r2SCAN predicts that hexagonal Li$_2$PtSi$_3$ in P6$_3$/mmc, no. 194 (anion: Si) has a ΔE$_{hydrolysis}$ (to SiH$_4$) of -2.46 eV per H₂O.